compound  space group  system  theory  remark  result
Bi2(SeO3)2(SeO4)  C2/c  Te on Se's site  the study of a defect (r2SCAN, along one configuration coordinate)  -  width of the defect's emission band at half its height, at 300 K 0.65 eV; defect's Huang-Rhys factor 18.3
rhombohedral Pu2Ir3Ga  #166  (0001)-oriented surface  RPBE  -  adsorption energy of H by RPBE -0.326 eV
tetragonal BaNd2ZnO5  #140  -  HSE  without spin-orbit coupling  least vertical distance from the electrons' band to the next, near its edge, in HSE06, up to 5 eV 0.99 eV
tetragonal V16H  #115  no spin  r²SCAN  -  density 6.30 g/cm³; cohesive energy 4.56 eV/atom; states at Fermi level 1.438 per eV per atom
monoclinic Mo3Al2Si4  #5  -  GGA-PBEsol  -  computed band gap 0.00 eV
triclinic Zn12SnSi5O24  #1  -  r2SCANh  -  computed least direct gap 4.02 eV; computed band gap with spin-orbit coupling 4.02 eV; density 4.45 g/cm³; energy above competing phases 35 meV/atom
trigonal Mg32Nb15AsO72  #143  -  r²SCAN  -  volume 10.7 Å³ per atom
Sr2V3O9  Cc  -  r²SCAN  -  formation energy -2.95 eV per atom